First-principles data

Ga2AlP2As (space group P3m1) | PET-MAD-S 1.6 (machine-learned potential) | bulk modulus: 74 GPa
SnPtO4 (space group Fdd2) | DFT (PBEsol) | bulk modulus: 90 GPa
WFeCoSi (space group F-43m) | BEEF-vdW | bulk modulus: 244 GPa
Cu3Si2 (space group C2/m) | PET-OMAD-S (machine-learned potential) | bulk modulus: 134 GPa
YHfB4 (space group P6/mmm), 1 + 1 superlattice | PET-OMAD-S (machine-learned potential) | bulk modulus: 192 GPa
AgPtCu4 (space group F-43m) | DFT (PBEsol) | bulk modulus: 174 GPa
Hf2AlC (space group R3m) | SevenNet-0 (machine-learned potential) | bulk modulus: 129 GPa
CuAl5 (space group P2/m) | DFT (PBEsol) | bulk modulus: 92 GPa
WVC2 (space group P31m) | hybrid DFT (HSE06) | bulk modulus: 315 GPa
NbGe2 (space group I4/mmm) | DFT (r2SCAN) | bulk modulus: 152 GPa
Ti3Mo3RhCu (space group R3) | DFT (PBEsol) | bulk modulus: 207 GPa
GaAl2P2Sb (space group Imm2) | PET-OMAD-S+D3(BJ) (machine-learned potential) | bulk modulus: 73 GPa
TlTaF6 (space group Fm-3m) | DFT (LDA) | bulk modulus: 21 GPa
KMgAsCl6 (space group P312) | DFT (PBEsol) | bulk modulus: 18 GPa
Hg4CdS5 (space group I-4m2) | DFT (PBEsol) | bulk modulus: 60 GPa
Cu2Ga2Se3S (space group C2) | PET-OMAD-S (machine-learned potential) | bulk modulus: 71 GPa
SrMgPdGe2 (space group I-4m2) | PET-MAD-S 1.6 (machine-learned potential) | bulk modulus: 66 GPa
Ga2Al2AsP2Sb (space group Cmm2) | DFT (PBEsol) | bulk modulus: 71 GPa
WIrRh2 (space group Cmcm) | PET-OMat-S (machine-learned potential) | bulk modulus: 310 GPa
YLu3Al4 (space group Im-3m) | DFT (PBEsol) | bulk modulus: 71 GPa
GeTiO4 (space group Cmmm) | PET-OMAD-S (machine-learned potential) | bulk modulus: 220 GPa
SnPbZn2SeTe3 (space group Pm) | SevenNet-l3i5 (machine-learned potential) | bulk modulus: 34 GPa
MgCd3SeTe3 (space group Amm2) | MACE-MPA-0 (machine-learned potential) | bulk modulus: 35 GPa
TiHf2B6 (space group P6/mmm) | DFT (PBEsol) | bulk modulus: 260 GPa